Calculated properties

Q: What does DFT (LDA) give for the (1 1 0) RhVSb surface (space group F-43m) (4.2 Å film)?
A: The VBM depth below vacuum is 4.4 eV.

Q: What does DFT-PBEsol give for wurtzite ZnS (space group P6$_{3}$mc)?
A: The calculated max. energy gap near E$_{F}$ is 2.162 eV and the calculated HOMO-LUMO energy gap ΔE$_{HL}$ is 2.162 eV.
In experiments on ZnS (P63mc), the band gap is 3.91 eV (2H, 2 K, gap at Gamma).

Task: estimate the HISS result for the (0 1 0) K$_{2}$S$_{2}$O$_{5}$ surface (space group P2$_{1}$/m) (9.2 Å film) (remark: doubtful: it includes the strain energy of another functional's geometry).
Answer: surface energy per unit area 0.3 J/m2

Task: estimate the DFT-HSE06 result for Y5Ge2O12 (space group C2/m).
Answer: electronic DOS in a window of about ±0.4 eV centered on the Fermi energy 0.469 states/eV per atom

Q: What does DFT-HSE06 give for a neutral native oxygen interstitial (O$_{i}$) in AgSr$_{2}$LiO$_{4}$ (space group P4/mmm) (32-atom cell)?
A: The calculated max. energy gap near E$_{F}$ is 2.248 eV and the calculated HOMO-LUMO energy gap ΔE$_{HL}$ is 2.248 eV.

Task: estimate the DFT-PBEsol result for the (100) surface of Ru2CuAl6 (space group C2/m) (12.5 Å film).
Answer: surface energy per unit area 1.7 J/m2

Q: What does PET-OMat-S (machine-learned potential) give for a lead-on-scandium substitution (Pb$_{Sc}$) (site 2 of 3) in GaSc$_{5}$N$_{6}$ (space group C2/m) (1 in 15)?
A: The ΔE$_{sub}$ is 7.0 eV.

Task: estimate the r2SCAN+rVV10 result for an aluminum-on-gallium substitution (Al$_{Ga}$) in Ga$_{4}$NPAs$_{2}$ (space group I-42m) (1 in 16).
Answer: ΔE$_{sub}$ -0.7 eV

Task: estimate the r2SCAN+SOC result for the neutral palladium vacancy (V$_{Pd}$) (site 1 of 4) in CuPd$_{8}$La$_{3}$ (space group Cm) (36-atom cell).
Answer: electronic DOS in a window of about ±0.4 eV centered on the Fermi energy 0.409 states/eV per atom

Q: What does DFT-HSE06 give for the (100) surface of BaSr2Pd2 (space group Cmc21) (8.9 Å film)?
A: The E$_{vac}$ − E$_{F}$ is 2.5 eV.

Task: estimate the DFT-r2SCAN result for a zinc-on-aluminum substitution (Zn$_{Al}$) (site 1 of 3) in Al$_{5}$In (space group P4/mmm) (1 in 20) (remark: doubtful: the k-mesh, or the interpolation on it, may be too coarse).
Answer: ΔE$_{sub}$ 0.2 eV

Q: What does DFT-r2SCAN give for the (11-20) RuLaSbO$_{6}$ surface (space group P312) (10.5 Å film)?
A: The E$_{vac}$ − E$_{CBM}$ is 4.7 eV.

Q: What does r2SCAN+D3(BJ)-ATM give for the (11-20) In$_{2}$O$_{3}$ surface (space group R-3) (8.3 Å film)?
A: The VBM depth below vacuum is 6.9 eV.
As measured, In2O3 (Ia-3) has an ionisation energy of 8.15 eV.

Task: estimate the DFT-HSE06 result for La6Sn3O2 (space group I4/mmm) (remark: doubtful: it includes the strain energy of another functional's geometry).
Answer: formation enthalpy -1.6 eV/atom

Q: What does HSEsol give for the (0 0 1) Ga$_{2}$Ti surface (space group I4$_{1}$/amd) (12.1 Å film)?
A: The electronic DOS in a window of about ±0.2 eV centered on the Fermi energy is 0.290 states/eV per atom.

Q: What does N12 give for VNb$_{4}$Ge$_{3}$ (space group I4/mcm)?
A: The electronic DOS in a window of about ±0.4 eV centered on the Fermi energy is 0.640 states/eV per atom.

Q: What does r2SCAN+SOC give for Ti$_{2}$Hf$_{3}$Se$_{9}$Te (space group P3m1)?
A: The electronic DOS in a window of about ±0.4 eV centered on the Fermi energy is 0.215 states/eV per atom.

Q: What does DFT-PBEsol give for ordered K0.75Rb0.25LiTe (space group I4mm)?
A: The mean high-frequency relative permittivity is 4.590, the orientationally averaged refractive index in the long-wavelength limit is 2.142 and the optical anisotropy Δn (n$_{e}$ − n$_{o}$) is -0.082.

Q: What does HSE03 give for the (0 1 0) CuV$_{9}$ surface (space group Cmmm) (5.9 Å film)?
A: The E$_{vac}$ − E$_{F}$ is 4.7 eV.

Q: What does DFT-PBEsol give for Ga$_{5}$Co (space group I4/mcm)?
A: The electronic DOS in a window of about ±0.4 eV centered on the Fermi energy is 0.384 states/eV per atom.

Task: estimate the DFT-r2SCAN result for a neutral native oxygen interstitial (O$_{i}$) in Dion–Jacobson layered perovskite Nb$_{2}$BiCsO$_{7}$ (44-atom cell, from the pure elements).
Answer: formation energy E$_{f}$ 0.7 eV

Task: estimate the DFT-HSE06 result for the (100) surface of Cs2MoOBr5 (space group I4mm) (11.2 Å film).
Answer: E$_{vac}$ − E$_{CBM}$ 4.3 eV

Q: What does DFT-r2SCAN give for the (1 0 0) AlCu$_{5}$Ni$_{2}$Pt$_{2}$ surface (space group C2) (4.2 Å film)?
A: The surface energy per unit area is 1.7 J/m2.

Task: estimate the DFT-r2SCAN result for the (1 0 0) Pt$_{3}$Ti$_{3}$Ge$_{2}$Si surface (space group Imm2) (4.2 Å film).
Answer: E$_{vac}$ − E$_{CBM}$ 4.1 eV